First-principles data

DFT (r2SCAN) predicts that the (101) surface of Sc2MgTi (P4/mmm) (ending in Sc over Mg) has a workfunction of 3.41 eV.